BiSc3(BO3)4 in R32 was studied in DFT-r2SCAN, where its shear modulus equals 56 GPa and its Young's modulus equals 151 GPa.
NaInSnTeSe6 in C2 was studied in r2SCAN+rVV10, where its shear modulus equals 17 GPa and its Young's modulus equals 41 GPa.
Within r2SCAN+rVV10, palladium(IV) oxide (PdO2) in Pnma is found to have a shear modulus of 56 GPa and a Young's modulus of 145 GPa.
SnB4O7 in P-1 was studied in DFT-r2SCAN, where its shear modulus equals 16 GPa and its Young's modulus equals 40 GPa.
Within DFT-r2SCAN, Mg7V8O15 in Immm is found to have a shear modulus of 116 GPa and a Young's modulus of 286 GPa.
Within DFT-r2SCAN, Sc15Mg6B18F2 in P31m is found to have a shear modulus of 73 GPa and a Young's modulus of 176 GPa.
SmPd5Si in P4/mmm was studied in DFT-r2SCAN, where its shear modulus equals 56 GPa and its Young's modulus equals 150 GPa.
Within DFT-r2SCAN, Zr3TeO8 in P21/c is found to have a shear modulus of 36 GPa and a Young's modulus of 94 GPa.